Calculated properties

- ordered CoIn0.25Al0.75 (Pmmm): r2SCAN meta-GGA unit cell dimension a 2.898 Å, b-axis lattice constant 4.107 Å, cell parameter along the c axis 8.191 Å, ρ 7.348 g cm⁻³, average distance from each atom to its closest neighbor 2.454 Å, mean In–neighbor distance (8 nearest neighbors) 2.560 Å
- FeCo6Ge (P-6m2), Ni substituting for Co (site 1 of 2), 1 in 18: DFT (PBEsol) unit cell dimension a 4.966 Å, cell parameter along the c axis 4.013 Å, mean dopant–neighbour distance over the 12 closest atoms 2.476 Å, relative change in volume per atom 0.063 %
- LiLaSn2 (Cmcm): r2SCAN meta-GGA unit cell dimension a 4.627 Å, b-axis lattice constant 19.26 Å, cell parameter along the c axis 4.545 Å
- Sc2Zr3C4 (C2/m): r2SCAN meta-GGA unit cell dimension a 11.09 Å, b-axis lattice constant 3.331 Å, cell parameter along the c axis 8.248 Å, ρ 5.211 g cm⁻³, average distance from each atom to its closest neighbor 2.280 Å, β (conventional cell) 120.6 degrees
- KPtO6I (P312): HSE06 hybrid DFT unit cell dimension a 5.160 Å, cell parameter along the c axis 6.073 Å, ρ 5.420 g cm⁻³, average distance from each atom to its closest neighbor 2.001 Å, shortest interatomic distance d_min 1.894 Å
- HfTa2MoC4 (I-4m2), Sn dopant on a Ta site (site 1 of 2), with 6.25% tin: r2SCAN meta-GGA unit cell dimension a 4.497 Å, cell parameter along the c axis 8.955 Å, mean dopant–neighbour distance over the 6 closest atoms 2.278 Å, relative change in volume per atom 0.877 %
- Rh3Zn (I4/mmm), Li substituting for Zn, 1 in 8: r2SCAN meta-GGA unit cell dimension a 3.781 Å, cell parameter along the c axis 7.571 Å, mean dopant–neighbour distance over the 12 closest atoms 2.663 Å, relative change in volume per atom -0.416 %
- ordered ZrIn0.5Al0.5 (I-4m2), Ti dopant on a Zr site (site 1 of 2), site fraction 1/18: r2SCAN meta-GGA unit cell dimension a 4.155 Å, cell parameter along the c axis 9.688 Å, mean dopant–neighbour distance over the 12 closest atoms 3.074 Å, relative change in volume per atom -0.878 %
- CoCu2Al4 (R-3m): r2SCAN meta-GGA unit cell dimension a 2.750 Å, cell parameter along the c axis 42.77 Å, ρ 5.228 g cm⁻³, average distance from each atom to its closest neighbor 2.520 Å, shortest interatomic distance d_min 2.464 Å
- Nb2Mo2CN3 (P3m1), V substituting for Nb (site 2 of 2), 12.5% V: r2SCAN meta-GGA unit cell dimension a 2.915 Å, cell parameter along the c axis 11.43 Å, mean dopant–neighbour distance over the 6 closest atoms 2.203 Å, relative change in volume per atom -1.098 %
- BaSrPd2Zn2 (P-3m1), Au dopant on a Zn site, site fraction 1/8: r2SCAN meta-GGA unit cell dimension a 4.472 Å, cell parameter along the c axis 8.766 Å, mean dopant–neighbour distance over the 3 closest atoms 2.725 Å, relative change in volume per atom 0.042 %
- PNO (P32), C substituting for N, 11.1% C: HSE06 hybrid DFT unit cell dimension a 4.778 Å, cell parameter along the c axis 5.245 Å, mean dopant–neighbour distance over the 2 closest atoms 1.675 Å, relative change in volume per atom 1.296 %
- Mn2CoAl (F-43m), Sb substituting for Al, 25% Sb: r2SCAN meta-GGA unit cell dimension a 5.997 Å, mean dopant–neighbour distance over the 8 closest atoms 2.670 Å, relative change in volume per atom 4.658 %
- ZrMo2O8 (C2/m): r2SCAN+rVV10 unit cell dimension a 9.713 Å, b-axis lattice constant 6.023 Å, cell parameter along the c axis 5.387 Å
- delafossite PtCoO2, Ca dopant on a Pt site, with 7.69% calcium: r2SCAN meta-GGA unit cell dimension a 2.834 Å, cell parameter along the c axis 17.89 Å, mean dopant–neighbour distance over the 2 closest atoms 2.150 Å, relative change in volume per atom 1.395 %
- AISe (P3m1), P dopant on a Se site (next to 3 Ag and 1 In), site fraction 1/18: r2SCAN meta-GGA unit cell dimension a 4.293 Å, cell parameter along the c axis 7.049 Å, mean dopant–neighbour distance over the 4 closest atoms 2.392 Å, relative change in volume per atom -0.936 %
- Ni2Mo3O8 (P6_3mc), Sb dopant on a Ni site (6-fold site), site fraction 1/4: DFT (PBEsol) (remark: doubtful: the cells may differ in a second way, such as a distortion that only some of them made, so their differences needn't come from the stated change) unit cell dimension a 5.727 Å, cell parameter along the c axis 10.65 Å, mean dopant–neighbour distance over the 6 closest atoms 2.324 Å, relative change in volume per atom 9.535 %
- CoRu8 (C2/m): r2SCAN meta-GGA unit cell dimension a 8.803 Å, b-axis lattice constant 7.963 Å, cell parameter along the c axis 3.757 Å, ρ 12.09 g cm⁻³, average distance from each atom to its closest neighbor 2.633 Å, mean Co–neighbor distance (12 nearest neighbors) 2.641 Å
- VPt4Ni3 (I4/mmm): r2SCAN meta-GGA (remark: doubtful) unit cell dimension a 3.830 Å, cell parameter along the c axis 14.51 Å
- Pd3Au4Bi (I4/mmm), Ag dopant on a Pd site (next to 8 Au and 4 Pd), site fraction 1/15: r2SCAN meta-GGA unit cell dimension a 4.104 Å, cell parameter along the c axis 16.89 Å, mean dopant–neighbour distance over the 12 closest atoms 2.868 Å, relative change in volume per atom 0.393 %
- SrAl2Te4 (I422): r2SCAN meta-GGA unit cell dimension a 8.405 Å, cell parameter along the c axis 6.716 Å
- H6CdI2C2N2O2 (P-1): HSE06+D3 unit cell dimension a 4.199 Å, b-axis lattice constant 7.605 Å, cell parameter along the c axis 8.321 Å
- LaPdZn (Pnma), Ga dopant on a Zn site, site fraction 1/8: r2SCAN meta-GGA unit cell dimension a 7.147 Å, b-axis lattice constant 4.520 Å, cell parameter along the c axis 7.987 Å, mean dopant–neighbour distance over the 4 closest atoms 2.688 Å, relative change in volume per atom 0.088 %
- 1T-vanadium(IV) sulfide, Ti dopant on a vanadium site, site fraction 1/9: r2SCAN+D3(BJ) unit cell dimension a 3.259 Å, cell parameter along the c axis 5.718 Å, mean dopant–neighbour distance over the 6 closest atoms 2.386 Å, relative change in volume per atom 1.057 %
- ordered Mg0.5Hg0.5O (R-3m), Cu dopant on a Mg site, site fraction 1/13: r2SCAN meta-GGA unit cell dimension a 3.195 Å, cell parameter along the c axis 18.05 Å, mean dopant–neighbour distance over the 6 closest atoms 2.102 Å, relative change in volume per atom -0.212 %
- Co2In3 (P-3m1), Ni dopant on a Co site, site fraction 1/12: r2SCAN meta-GGA (remark: doubtful: the cells may differ in a second way, such as a distortion that only some of them made, so their differences needn't come from the stated change) unit cell dimension a 4.404 Å, cell parameter along the c axis 5.346 Å, mean dopant–neighbour distance over the 11 closest atoms 2.776 Å, relative change in volume per atom 0.768 %
- K2MgSnTe4 (I-42m): r2SCAN meta-GGA unit cell dimension a 8.735 Å, cell parameter along the c axis 7.321 Å
- KCNS, (010) surface slab, thickness: approx. 13 Å: DFT (PBEsol) unit cell dimension a 6.660 Å, b-axis lattice constant 7.494 Å, average distance from each atom to its closest neighbor 1.713 Å, separation of the outermost nuclei along the surface normal 11.97 Å
- AgCuZnGeTe4 (I-4), Pb dopant on an Ag site, site fraction 1/4: r2SCAN meta-GGA unit cell dimension a 6.210 Å, cell parameter along the c axis 12.40 Å, mean dopant–neighbour distance over the 4 closest atoms 3.058 Å, relative change in volume per atom 3.542 %
- Zr3IrNi2Zn3 (P-62m): r2SCAN meta-GGA unit cell dimension a 7.069 Å, cell parameter along the c axis 3.304 Å
- Zr3Ni4Bi2Sb2 (Fmm2): r2SCAN meta-GGA unit cell dimension a 8.655 Å, b-axis lattice constant 8.655 Å, cell parameter along the c axis 12.21 Å
- Sr4RhAg2, (110) surface slab, ~13 Å thick, indexed on the ordered crystal's axes: DFT (PBEsol) unit cell dimension a 6.462 Å, b-axis lattice constant 8.172 Å, average distance from each atom to its closest neighbor 2.881 Å, separation of the outermost nuclei along the surface normal 12.00 Å